Relaxed structures from a DFT study of the reaction Zn-O-H* + GaMe3 → Zn-O-GaMe2* + CH4 (next cycle's ligand exchange; following O-H* + ZnMe2 → O-ZnMe* + CH4 and then O-ZnMe* + H2O → O-Zn(OH)* + CH4; the grafted Zn is bonded to one O and one OH of the surface) on α-cristobalite SiO2(101) with 4.9 single silanols per nm²

They can include metastable forms, forms that only their symmetry keeps from distorting, and reference structures, such as a clean host or a free molecule. Many lattices were held, and may come from another functional. Learned potentials proposed many of the starting structures, and made any amorphous part.

A slab (3 C, 1 Ga, 25 H, 65 O, 32 Si and 1 Zn atoms), relaxed in r2SCAN+rVV10 with the first 40 atoms held:
127
Lattice="12.8567 0 0 -2.0524 12.6918 0 0 0 27.5" pbc="T T F"
H 7.08 2.814 6
H 3.353 5.987 6
H -0.375 9.16 6
H 8.755 12.333 6
H 1.73 0.184 6.474
H 10.859 3.357 6.474
H 7.132 6.53 6.474
H 3.405 9.703 6.474
O 5.86 1.102 7.332
O 2.133 4.275 7.332
O 11.262 7.448 7.332
O 7.535 10.621 7.332
Si 6.589 2.542 7.355
Si 2.862 5.715 7.355
Si -0.866 8.888 7.355
Si 8.264 12.061 7.355
Si 2.254 0.294 7.843
O 9.266 0.518 7.774
Si 11.383 3.467 7.843
O 5.539 3.691 7.774
Si 7.656 6.64 7.843
O 1.812 6.864 7.774
Si 3.929 9.813 7.843
O 10.942 10.037 7.774
O 0 2.816 7.898
O 9.129 5.989 7.898
O 5.402 9.162 7.898
O 1.675 12.335 7.898
Si 5.232 0.017 8.345
O 2.383 1.84 8.29
Si 1.505 3.19 8.345
O 11.512 5.013 8.29
Si 10.634 6.363 8.345
O 7.785 8.186 8.29
Si 6.907 9.536 8.345
O 4.058 11.358 8.29
O 7.806 2.577 8.414
O 4.078 5.75 8.414
O 0.351 8.923 8.414
O 9.48 12.096 8.414
Si 9.109 1.721 8.85
O 10.409 2.677 8.867
Si 5.38 4.896 8.853
O 6.682 5.851 8.864
Si 1.649 8.063 8.853
O 2.952 9.02 8.865
Si 10.778 11.235 8.856
O -0.775 12.192 8.865
O 1.517 3.823 9.826
O 10.65 7.006 9.823
O 6.933 10.186 9.82
O 5.236 0.624 9.854
O 8.923 1.147 10.35
O 1.449 7.454 10.334
O 10.564 10.653 10.346
O 5.201 4.339 10.357
O 0.053 2.149 11.236
O 9.192 5.334 11.23
O 5.442 8.507 11.189
Si 6.246 9.908 11.243
Si 4.515 0.404 11.282
Si 0.83 3.573 11.261
Si 9.973 6.756 11.261
O 1.67 11.695 11.284
O 3.567 1.651 11.647
O -0.196 4.779 11.585
O 8.944 7.958 11.59
O 5.209 11.114 11.573
Si 9.397 1.362 11.884
Si 5.664 4.564 11.895
Si 1.914 7.684 11.87
Si 11.046 10.84 11.885
O 3.391 7.076 12.116
O -0.356 10.193 12.109
O 10.855 0.742 12.16
O 7.127 3.939 12.158
O 2.034 9.25 12.209
O 9.492 2.92 12.278
O 5.789 6.131 12.279
O -1.683 12.409 12.254
Si 12.414 1.104 12.383
O 1.98 3.601 12.394
Si 8.678 4.312 12.387
O 11.129 6.777 12.391
Si 4.925 7.491 12.354
O 7.381 9.934 12.391
Si 1.179 10.614 12.426
O 5.678 0.372 12.46
Si -0.409 5.903 12.738
Si 8.711 9.072 12.747
Si 5.02 12.249 12.691
O 8.311 0.561 12.795
Si 3.328 2.798 12.786
O 4.594 3.797 12.824
O 0.87 6.889 12.82
O 9.971 10.08 12.83
O -0.199 1.785 13.842
O 8.922 5.014 13.836
O 5.135 8.255 13.787
O 1.41 11.198 13.884
O 4.679 11.518 14.147
H 0.697 1.712 14.201
O 3.018 2.145 14.228
H 9.82 4.942 14.192
O -0.763 5.183 14.155
H 6.012 8.145 14.185
O 8.355 8.344 14.158
H 4.846 10.561 14.202
H -0.345 4.335 14.346
H 8.716 7.463 14.314
Zn 2.711 12.239 14.584
H 3.742 1.899 14.852
H 8.382 1.976 15.04
H 6.258 4.329 15.005
O 4.91 0.981 15.748
H 4.702 4.146 15.838
H 8.125 0.511 16.005
C 8.111 1.605 16.032
C 5.788 4.085 15.961
H 4.468 0.785 16.584
H 8.903 1.917 16.723
Ga 6.39 2.336 16.663
H 6.074 4.864 16.677
C 5.757 1.823 18.474
H 4.687 2.014 18.617
H 5.955 0.771 18.708
H 6.277 2.417 19.233

A slab (3 C, 1 Ga, 25 H, 65 O, 32 Si and 1 Zn atoms), relaxed in r2SCAN+rVV10 with the first 40 atoms held:
127
Lattice="12.8567 0 0 -2.0524 12.6918 0 0 0 27.5" pbc="T T F"
H 7.08 2.814 6
H 3.353 5.987 6
H -0.375 9.16 6
H 8.755 12.333 6
H 1.73 0.184 6.474
H 10.859 3.357 6.474
H 7.132 6.53 6.474
H 3.405 9.703 6.474
O 5.86 1.102 7.332
O 2.133 4.275 7.332
O 11.262 7.448 7.332
O 7.535 10.621 7.332
Si 6.589 2.542 7.355
Si 2.862 5.715 7.355
Si -0.866 8.888 7.355
Si 8.264 12.061 7.355
Si 2.254 0.294 7.843
O 9.266 0.518 7.774
Si 11.383 3.467 7.843
O 5.539 3.691 7.774
Si 7.656 6.64 7.843
O 1.812 6.864 7.774
Si 3.929 9.813 7.843
O 10.942 10.037 7.774
O 0 2.816 7.898
O 9.129 5.989 7.898
O 5.402 9.162 7.898
O 1.675 12.335 7.898
Si 5.232 0.017 8.345
O 2.383 1.84 8.29
Si 1.505 3.19 8.345
O 11.512 5.013 8.29
Si 10.634 6.363 8.345
O 7.785 8.186 8.29
Si 6.907 9.536 8.345
O 4.058 11.358 8.29
O 7.806 2.577 8.414
O 4.078 5.75 8.414
O 0.351 8.923 8.414
O 9.48 12.096 8.414
Si 9.109 1.72 8.851
O 10.407 2.679 8.867
Si 5.379 4.895 8.856
O 6.681 5.85 8.864
Si 1.649 8.063 8.853
O 2.952 9.02 8.864
Si 10.78 11.236 8.857
O -0.776 12.195 8.864
O 5.217 0.653 9.836
O 1.513 3.844 9.814
O 10.645 7.001 9.826
O 6.936 10.187 9.819
O 1.454 7.458 10.336
O 10.582 10.655 10.35
O 8.934 1.139 10.352
O 5.208 4.337 10.364
O 0.053 2.182 11.237
Si 0.828 3.607 11.25
O 5.451 8.522 11.206
Si 6.252 9.926 11.248
Si 4.522 0.439 11.278
O 9.166 5.365 11.258
Si 9.967 6.777 11.267
O 1.684 11.725 11.298
O -0.205 4.812 11.567
O 8.954 7.992 11.592
O 5.223 11.137 11.571
O 3.565 1.676 11.663
Si 9.406 1.368 11.885
Si 5.655 4.568 11.905
Si 1.917 7.702 11.871
Si 11.068 10.867 11.886
O 3.392 7.09 12.129
O -0.336 10.227 12.133
O 10.869 0.77 12.183
O 7.117 3.943 12.201
O 2.042 9.268 12.199
O -1.669 12.439 12.236
O 9.49 2.934 12.256
O 5.788 6.137 12.277
O 5.719 0.426 12.402
Si 12.432 1.134 12.389
O 1.984 3.66 12.371
Si 8.671 4.318 12.397
O 11.12 6.793 12.402
Si 4.928 7.501 12.363
O 7.391 9.961 12.393
Si 1.206 10.641 12.44
Si -0.409 5.924 12.732
Si 8.726 9.11 12.746
Si 5.021 12.271 12.691
O 8.325 0.581 12.814
Si 3.301 2.821 12.803
O 4.588 3.81 12.847
O 0.865 6.913 12.821
O 9.987 10.113 12.834
O -0.155 1.809 13.845
O 5.142 8.245 13.805
O 8.931 4.97 13.87
O 1.468 11.203 13.9
O -0.762 5.188 14.145
O 4.682 11.555 14.144
H 0.759 1.777 14.172
O 2.951 2.203 14.242
H 9.855 4.956 14.168
H 6.042 8.195 14.163
O 8.367 8.389 14.162
H 4.791 10.591 14.186
H -0.326 4.348 14.331
H 8.785 7.542 14.354
Zn 2.621 12.396 14.602
H 3.739 1.906 14.839
H 6.417 4.788 15.162
H 8.806 1.844 15.316
O 4.947 1.255 15.463
H 4.786 4.35 15.721
Ga 6.363 2.341 15.82
C 5.853 4.221 15.908
H 8.036 0.408 16.014
C 8.099 1.495 16.075
H 6.099 4.639 16.888
H 8.504 1.775 17.051
H 5.233 1.538 18.052
H 6.435 2.679 18.744
C 5.705 1.901 18.967
H 6.204 1.071 19.465
H 4.933 2.314 19.616

A slab (3 C, 1 Ga, 25 H, 65 O, 32 Si and 1 Zn atoms), relaxed in r2SCAN+rVV10 with the first 40 atoms held:
127
Lattice="12.8567 0 0 -2.0524 12.6918 0 0 0 27.5" pbc="T T F"
H 7.08 2.814 6
H 3.353 5.987 6
H -0.375 9.16 6
H 8.755 12.333 6
H 1.73 0.184 6.474
H 10.859 3.357 6.474
H 7.132 6.53 6.474
H 3.405 9.703 6.474
O 5.86 1.102 7.332
O 2.133 4.275 7.332
O 11.262 7.448 7.332
O 7.535 10.621 7.332
Si 6.589 2.542 7.355
Si 2.862 5.715 7.355
Si -0.866 8.888 7.355
Si 8.264 12.061 7.355
Si 2.254 0.294 7.843
O 9.266 0.518 7.774
Si 11.383 3.467 7.843
O 5.539 3.691 7.774
Si 7.656 6.64 7.843
O 1.812 6.864 7.774
Si 3.929 9.813 7.843
O 10.942 10.037 7.774
O 0 2.816 7.898
O 9.129 5.989 7.898
O 5.402 9.162 7.898
O 1.675 12.335 7.898
Si 5.232 0.017 8.345
O 2.383 1.84 8.29
Si 1.505 3.19 8.345
O 11.512 5.013 8.29
Si 10.634 6.363 8.345
O 7.785 8.186 8.29
Si 6.907 9.536 8.345
O 4.058 11.358 8.29
O 7.806 2.577 8.414
O 4.078 5.75 8.414
O 0.351 8.923 8.414
O 9.48 12.096 8.414
Si 5.376 4.897 8.841
Si 9.102 1.72 8.851
O 10.411 2.668 8.868
O 6.684 5.843 8.868
Si 1.652 8.067 8.858
O 2.956 9.02 8.863
Si 10.775 11.236 8.857
O -0.775 12.19 8.867
O 5.298 0.625 9.846
O 10.682 6.975 9.836
O 6.951 10.185 9.818
O 1.527 3.774 9.854
O 8.862 1.162 10.347
O 5.133 4.327 10.33
O 1.475 7.503 10.359
O 10.533 10.673 10.351
O 5.536 8.448 11.18
O 1.734 11.615 11.174
Si 4.592 0.311 11.256
O 0.062 2.121 11.299
Si 0.881 3.521 11.311
O 9.294 5.267 11.268
Si 10.059 6.696 11.296
Si 6.296 9.875 11.251
O 3.607 1.539 11.625
O 9.007 7.879 11.625
O 5.243 11.053 11.605
O -0.106 4.742 11.667
Si 5.686 4.514 11.834
Si 9.357 1.319 11.878
Si 1.96 7.721 11.894
Si 11.049 10.814 11.882
O 10.817 0.652 12.035
O 7.145 3.844 11.956
O -0.337 10.183 12.009
O 3.442 7.103 12.105
O 9.486 2.859 12.348
O 5.817 6.062 12.271
Si 4.991 7.451 12.346
O 2.059 9.275 12.301
O -1.722 12.37 12.333
Si 12.346 1.054 12.373
O 2.057 3.481 12.432
Si 8.66 4.253 12.358
O 11.215 6.715 12.422
O 7.45 9.886 12.381
Si 1.177 10.638 12.379
O 5.696 0.263 12.473
Si 3.425 2.694 12.732
O 8.301 0.528 12.821
O 4.655 3.731 12.807
Si -0.302 5.883 12.813
O 0.938 6.915 12.843
Si 8.76 9.009 12.759
O 10.026 10.008 12.848
Si 5.044 12.153 12.768
O 12.487 1.8 13.819
O 8.751 5.021 13.786
O 5.223 8.186 13.787
O 1.28 11.377 13.776
H 6.13 8.151 14.129
O 3.375 1.889 14.174
O 8.385 8.291 14.172
H 4.863 10.461 14.217
O 4.863 11.43 14.216
H -0.616 4.262 14.308
O -0.43 5.206 14.272
H 8.755 7.409 14.316
Zn 4.324 0 14.514
H 8.299 4.577 14.526
H 12.478 1.254 14.609
H 6.486 3.554 14.726
H 3.5 2.417 14.989
H 7.858 2.768 15.565
C 6.947 3.363 15.7
O 5.413 0.652 15.841
H 6.17 0.067 15.959
H 3.572 3.887 16.051
H 7.205 4.317 16.175
H 2.988 2.427 16.91
Ga 5.647 2.397 16.87
C 3.796 3.167 16.852
H 3.706 3.753 17.773
H 7.218 1.099 18.455
C 6.306 1.689 18.587
H 5.559 1.052 19.069
H 6.546 2.5 19.282

A slab (3 C, 1 Ga, 25 H, 65 O, 32 Si and 1 Zn atoms), relaxed in r2SCAN+rVV10 with the first 40 atoms held:
127
Lattice="12.8567 0 0 -2.0524 12.6918 0 0 0 27.5" pbc="T T F"
H 7.08 2.814 6
H 3.353 5.987 6
H -0.375 9.16 6
H 8.755 12.333 6
H 1.73 0.184 6.474
H 10.859 3.357 6.474
H 7.132 6.53 6.474
H 3.405 9.703 6.474
O 5.86 1.102 7.332
O 2.133 4.275 7.332
O 11.262 7.448 7.332
O 7.535 10.621 7.332
Si 6.589 2.542 7.355
Si 2.862 5.715 7.355
Si -0.866 8.888 7.355
Si 8.264 12.061 7.355
Si 2.254 0.294 7.843
O 9.266 0.518 7.774
Si 11.383 3.467 7.843
O 5.539 3.691 7.774
Si 7.656 6.64 7.843
O 1.812 6.864 7.774
Si 3.929 9.813 7.843
O 10.942 10.037 7.774
O 0 2.816 7.898
O 9.129 5.989 7.898
O 5.402 9.162 7.898
O 1.675 12.335 7.898
Si 5.232 0.017 8.345
O 2.383 1.84 8.29
Si 1.505 3.19 8.345
O 11.512 5.013 8.29
Si 10.634 6.363 8.345
O 7.785 8.186 8.29
Si 6.907 9.536 8.345
O 4.058 11.358 8.29
O 7.806 2.577 8.414
O 4.078 5.75 8.414
O 0.351 8.923 8.414
O 9.48 12.096 8.414
Si 5.381 4.898 8.846
Si 9.103 1.72 8.85
O 10.411 2.669 8.867
O 6.683 5.85 8.866
Si 1.649 8.066 8.86
O 2.955 9.017 8.864
Si 10.773 11.235 8.854
O -0.776 12.189 8.868
O 5.289 0.622 9.848
O 10.678 7.014 9.816
O 6.936 10.187 9.818
O 1.532 3.762 9.861
O 8.868 1.158 10.344
O 5.193 4.337 10.348
O 10.508 10.663 10.339
O 1.457 7.498 10.361
O 9.296 5.253 11.171
Si 10.02 6.703 11.25
O 5.481 8.48 11.183
Si 6.269 9.894 11.25
O 1.733 11.61 11.178
Si 4.584 0.313 11.262
O 0.078 2.1 11.316
Si 0.891 3.501 11.32
O 3.596 1.544 11.623
O 8.947 7.858 11.601
O 5.234 11.084 11.609
O -0.103 4.722 11.668
Si 9.364 1.32 11.875
Si 5.706 4.555 11.868
Si 1.929 7.707 11.903
Si 11.029 10.787 11.868
O 10.818 0.644 12.047
O -0.355 10.156 11.967
O 7.18 3.947 12.078
O 3.41 7.096 12.121
O 9.521 2.869 12.308
Si 8.733 4.279 12.349
O 5.796 6.109 12.29
O 2.023 9.259 12.318
O -1.734 12.337 12.332
Si 12.351 1.03 12.384
O 11.181 6.735 12.372
Si 4.951 7.484 12.356
O 7.428 9.886 12.376
Si 1.147 10.629 12.365
O 5.684 0.284 12.479
O 2.058 3.474 12.454
Si 3.443 2.696 12.74
Si 8.726 8.989 12.742
O 8.297 0.548 12.817
O 4.66 3.747 12.802
Si -0.361 5.883 12.771
O 0.908 6.877 12.848
O 10.01 9.967 12.828
Si 5.032 12.181 12.778
O 12.516 1.76 13.835
O 8.964 5.06 13.763
O 5.171 8.233 13.792
O 1.204 11.369 13.761
O 3.429 1.902 14.188
H 9.845 4.97 14.154
O -0.738 5.201 14.202
H 6.071 8.182 14.151
O 8.354 8.265 14.153
H 4.857 10.487 14.22
O 4.846 11.456 14.224
H 8.654 7.353 14.263
H 6.752 2.694 14.415
H -0.305 4.369 14.422
H 12.425 1.213 14.62
Zn 2.165 12.654 14.579
H 3.684 2.435 14.977
C 7.148 2.714 15.436
H 7.965 1.985 15.49
H 7.581 3.706 15.596
H 3.911 4.065 15.783
O 5.163 0.459 16.068
H 3.867 12.562 16.17
C 4.042 3.4 16.648
Ga 5.738 2.31 16.763
H 3.107 2.853 16.827
H 4.132 4.08 17.503
H 6.98 1.035 18.642
C 6.221 1.823 18.613
H 5.349 1.469 19.17
H 6.631 2.683 19.151

A slab (3 C, 1 Ga, 25 H, 65 O, 32 Si and 1 Zn atoms), relaxed in r2SCAN+rVV10 with the first 40 atoms held:
127
Lattice="12.8567 0 0 -2.0524 12.6918 0 0 0 27.5" pbc="T T F"
H 7.08 2.814 6
H 3.353 5.987 6
H -0.375 9.16 6
H 8.755 12.333 6
H 1.73 0.184 6.474
H 10.859 3.357 6.474
H 7.132 6.53 6.474
H 3.405 9.703 6.474
O 5.86 1.102 7.332
O 2.133 4.275 7.332
O 11.262 7.448 7.332
O 7.535 10.621 7.332
Si 6.589 2.542 7.355
Si 2.862 5.715 7.355
Si -0.866 8.888 7.355
Si 8.264 12.061 7.355
Si 2.254 0.294 7.843
O 9.266 0.518 7.774
Si 11.383 3.467 7.843
O 5.539 3.691 7.774
Si 7.656 6.64 7.843
O 1.812 6.864 7.774
Si 3.929 9.813 7.843
O 10.942 10.037 7.774
O 0 2.816 7.898
O 9.129 5.989 7.898
O 5.402 9.162 7.898
O 1.675 12.335 7.898
Si 5.232 0.017 8.345
O 2.383 1.84 8.29
Si 1.505 3.19 8.345
O 11.512 5.013 8.29
Si 10.634 6.363 8.345
O 7.785 8.186 8.29
Si 6.907 9.536 8.345
O 4.058 11.358 8.29
O 7.806 2.577 8.414
O 4.078 5.75 8.414
O 0.351 8.923 8.414
O 9.48 12.096 8.414
Si 9.103 1.719 8.849
Si 5.381 4.897 8.848
O 10.409 2.67 8.867
O 6.683 5.85 8.865
Si 1.649 8.066 8.86
O 2.955 9.018 8.863
Si 10.775 11.236 8.856
O -0.776 12.192 8.866
O 5.282 0.628 9.843
O 10.665 7.008 9.821
O 6.94 10.191 9.816
O 1.525 3.778 9.851
O 8.871 1.144 10.338
O 10.534 10.671 10.348
O 5.203 4.334 10.351
O 1.453 7.503 10.361
O 9.255 5.296 11.216
O 5.472 8.503 11.185
Si 6.262 9.915 11.246
O 1.713 11.644 11.201
Si 4.574 0.343 11.26
O 0.047 2.141 11.309
Si 0.87 3.537 11.305
Si 10.004 6.733 11.261
O 3.597 1.586 11.604
O -0.121 4.764 11.64
O 8.953 7.91 11.603
O 5.233 11.114 11.586
Si 9.365 1.327 11.866
Si 5.696 4.564 11.877
Si 1.926 7.723 11.9
Si 11.04 10.821 11.882
O -0.35 10.189 12.031
O 10.82 0.658 12.055
O 7.161 3.941 12.124
O 3.405 7.106 12.117
O 9.521 2.883 12.268
O 5.796 6.124 12.274
O 2.029 9.276 12.304
O -1.72 12.379 12.322
Si 12.35 1.061 12.385
O 2.037 3.519 12.434
Si 8.717 4.281 12.368
O 11.165 6.762 12.386
Si 4.946 7.497 12.352
O 7.415 9.92 12.377
Si 1.164 10.652 12.397
O 5.684 0.311 12.465
Si 3.415 2.729 12.728
Si 8.722 9.039 12.746
O 8.292 0.576 12.818
O 4.634 3.778 12.81
Si -0.371 5.908 12.764
O 0.897 6.902 12.847
O 10.001 10.021 12.836
Si 5.029 12.203 12.763
O 12.518 1.786 13.838
O 8.947 4.981 13.822
O 5.164 8.24 13.79
O 1.281 11.368 13.803
O 3.344 1.918 14.155
H 9.853 4.945 14.165
O -0.741 5.204 14.187
H 6.062 8.191 14.154
O 8.344 8.324 14.16
H 4.849 10.5 14.202
O 4.85 11.469 14.203
H 8.702 7.444 14.327
H -0.314 4.364 14.391
H 12.593 1.221 14.613
Zn 2.245 12.686 14.566
H 3.497 2.437 14.974
O 5.444 0.845 15.725
H 4.793 3.816 15.934
H 6.183 0.287 15.992
H 2.246 0.423 16.09
H 3.035 3.732 16.221
C 4.021 3.474 16.633
C 2.747 0.366 17.067
H 0.95 12.008 17.248
Ga 4.319 1.587 17.272
H 4.12 4.105 17.523
H 1.983 0.633 17.806
H 6.463 1.936 18.639
C 5.539 1.372 18.799
H 5.804 0.323 18.963
H 5.088 1.742 19.724

A slab (3 C, 1 Ga, 25 H, 65 O, 32 Si and 1 Zn atoms), relaxed in r2SCAN+rVV10 with the first 40 atoms held:
127
Lattice="12.8567 0 0 -2.0524 12.6918 0 0 0 27.5" pbc="T T F"
H 7.08 2.814 6
H 3.353 5.987 6
H -0.375 9.16 6
H 8.755 12.333 6
H 1.73 0.184 6.474
H 10.859 3.357 6.474
H 7.132 6.53 6.474
H 3.405 9.703 6.474
O 5.86 1.102 7.332
O 2.133 4.275 7.332
O 11.262 7.448 7.332
O 7.535 10.621 7.332
Si 6.589 2.542 7.355
Si 2.862 5.715 7.355
Si -0.866 8.888 7.355
Si 8.264 12.061 7.355
Si 2.254 0.294 7.843
O 9.266 0.518 7.774
Si 11.383 3.467 7.843
O 5.539 3.691 7.774
Si 7.656 6.64 7.843
O 1.812 6.864 7.774
Si 3.929 9.813 7.843
O 10.942 10.037 7.774
O 0 2.816 7.898
O 9.129 5.989 7.898
O 5.402 9.162 7.898
O 1.675 12.335 7.898
Si 5.232 0.017 8.345
O 2.383 1.84 8.29
Si 1.505 3.19 8.345
O 11.512 5.013 8.29
Si 10.634 6.363 8.345
O 7.785 8.186 8.29
Si 6.907 9.536 8.345
O 4.058 11.358 8.29
O 7.806 2.577 8.414
O 4.078 5.75 8.414
O 0.351 8.923 8.414
O 9.48 12.096 8.414
Si 9.108 1.719 8.853
O 10.407 2.677 8.868
Si 5.379 4.894 8.856
O 6.682 5.849 8.866
Si 1.651 8.066 8.855
O 2.956 9.019 8.865
Si 10.779 11.237 8.854
O -0.776 12.194 8.865
O 5.22 0.653 9.835
O 1.515 3.846 9.814
O 10.647 7.004 9.825
O 6.961 10.178 9.819
O 10.564 10.655 10.344
O 8.929 1.14 10.356
O 5.198 4.341 10.367
O 1.461 7.485 10.35
O 0.057 2.19 11.241
O 5.452 8.527 11.207
Si 6.257 9.931 11.237
Si 4.543 0.432 11.288
Si 0.833 3.613 11.252
O 9.174 5.362 11.253
Si 9.967 6.777 11.265
O 1.707 11.717 11.286
O 5.238 11.154 11.518
O -0.192 4.822 11.572
O 8.95 7.99 11.591
O 3.575 1.671 11.653
Si 9.402 1.364 11.89
Si 5.651 4.565 11.908
Si 1.914 7.73 11.889
Si 11.064 10.866 11.873
O -0.337 10.228 12.092
O 10.87 0.772 12.176
O 7.118 3.953 12.191
O 3.389 7.116 12.153
O -1.671 12.438 12.226
O 9.483 2.931 12.261
O 5.771 6.135 12.284
O 2.04 9.288 12.25
O 5.755 0.449 12.388
Si 12.432 1.132 12.383
O 1.994 3.663 12.371
Si 8.672 4.319 12.396
O 11.12 6.798 12.401
Si 4.931 7.51 12.367
O 7.385 9.963 12.397
Si 1.191 10.668 12.444
Si -0.407 5.935 12.733
Si 8.724 9.112 12.741
Si 5.023 12.263 12.665
O 8.341 0.56 12.829
Si 3.305 2.81 12.785
O 0.863 6.929 12.83
O 9.987 10.112 12.83
O 4.596 3.794 12.859
O -0.157 1.798 13.846
O 5.177 8.255 13.809
O 8.933 4.982 13.863
O 1.385 11.294 13.879
O -0.759 5.197 14.146
H 6.085 8.186 14.142
H 5.017 10.537 14.115
O 4.714 11.459 14.081
H 0.761 1.763 14.16
O 2.916 2.184 14.221
H 9.857 4.969 14.157
O 8.362 8.389 14.159
H -0.334 4.349 14.323
H 8.775 7.537 14.341
H 3.613 1.692 14.719
H 5.685 1.311 14.778
Zn 2.718 11.59 15.1
O 4.997 0.952 15.353
H 8.033 0.173 16.221
H 3.477 9.795 16.411
C 3.199 10.758 16.866
Ga 5.663 0.453 17.114
C 7.599 0.665 17.095
H 7.855 1.727 17.05
H 2.314 10.584 17.481
H 4.044 10.943 17.542
H 8.061 0.248 17.992
H 3.271 0.562 17.963
C 4.244 0.807 18.394
H 4.242 1.867 18.662
H 4.376 0.226 19.308

A slab (2 C, 1 Ga, 21 H, 65 O, 32 Si and 1 Zn atoms), relaxed in r2SCAN+rVV10 with the first 40 atoms held:
122
Lattice="12.8567 0 0 -2.0524 12.6918 0 0 0 27.5" pbc="T T F"
H 7.08 2.814 6
H 3.353 5.987 6
H -0.375 9.16 6
H 8.755 12.333 6
H 1.73 0.184 6.474
H 10.859 3.357 6.474
H 7.132 6.53 6.474
H 3.405 9.703 6.474
O 5.86 1.102 7.332
O 2.133 4.275 7.332
O 11.262 7.448 7.332
O 7.535 10.621 7.332
Si 6.589 2.542 7.355
Si 2.862 5.715 7.355
Si -0.866 8.888 7.355
Si 8.264 12.061 7.355
Si 2.254 0.294 7.843
O 9.266 0.518 7.774
Si 11.383 3.467 7.843
O 5.539 3.691 7.774
Si 7.656 6.64 7.843
O 1.812 6.864 7.774
Si 3.929 9.813 7.843
O 10.942 10.037 7.774
O 0 2.816 7.898
O 9.129 5.989 7.898
O 5.402 9.162 7.898
O 1.675 12.335 7.898
Si 5.232 0.017 8.345
O 2.383 1.84 8.29
Si 1.505 3.19 8.345
O 11.512 5.013 8.29
Si 10.634 6.363 8.345
O 7.785 8.186 8.29
Si 6.907 9.536 8.345
O 4.058 11.358 8.29
O 7.806 2.577 8.414
O 4.078 5.75 8.414
O 0.351 8.923 8.414
O 9.48 12.096 8.414
Si 9.109 1.72 8.851
O 10.407 2.678 8.867
Si 5.38 4.895 8.855
O 6.681 5.85 8.864
Si 1.65 8.063 8.853
O 2.954 9.02 8.865
Si 10.781 11.236 8.858
O -0.775 12.195 8.864
O 5.215 0.654 9.836
O 1.515 3.847 9.812
O 10.645 7.003 9.826
O 6.938 10.186 9.819
O 1.451 7.46 10.336
O 8.933 1.142 10.352
O 5.21 4.339 10.365
O 10.59 10.658 10.354
O 0.059 2.182 11.233
Si 0.829 3.61 11.247
O 5.45 8.522 11.203
Si 6.251 9.926 11.246
Si 4.524 0.442 11.28
O 9.164 5.367 11.257
Si 9.965 6.778 11.265
O 1.688 11.726 11.304
O -0.206 4.812 11.56
O 8.954 7.994 11.59
O 5.221 11.136 11.566
O 3.564 1.677 11.666
Si 9.406 1.372 11.885
Si 5.653 4.57 11.908
Si 1.913 7.703 11.871
Si 11.07 10.871 11.892
O 3.39 7.091 12.124
O 10.87 0.776 12.178
O 7.115 3.948 12.209
O 2.039 9.269 12.201
O -0.334 10.237 12.15
O -1.671 12.444 12.243
O 9.488 2.937 12.259
O 5.784 6.139 12.282
O 5.727 0.432 12.399
Si 12.431 1.139 12.386
O 1.985 3.666 12.367
Si 8.671 4.323 12.4
O 11.119 6.794 12.4
Si 4.924 7.504 12.361
O 7.389 9.961 12.393
Si 1.212 10.646 12.45
Si -0.412 5.922 12.727
Si 8.724 9.111 12.746
Si 5.025 12.271 12.687
O 8.331 0.576 12.811
Si 3.298 2.824 12.804
O 4.589 3.809 12.849
O 0.863 6.911 12.82
O 9.985 10.114 12.834
O -0.163 1.824 13.84
O 5.133 8.254 13.801
O 8.933 4.981 13.87
O 1.49 11.205 13.908
O -0.766 5.18 14.136
O 4.688 11.554 14.14
H 0.749 1.789 14.173
O 2.94 2.211 14.243
H 9.856 4.969 14.168
H 6.03 8.204 14.163
O 8.365 8.386 14.161
H 4.782 10.588 14.175
H -0.351 4.326 14.309
H 8.77 7.53 14.342
Zn 2.645 12.402 14.606
H 3.722 1.911 14.84
H 8.809 2.132 15.231
H 6.327 4.894 15.247
O 4.952 1.271 15.454
Ga 6.335 2.41 15.74
H 4.69 4.368 15.71
H 8.137 0.574 15.753
C 8.119 1.65 15.927
C 5.753 4.259 15.928
H 8.484 1.851 16.939
H 5.946 4.611 16.945
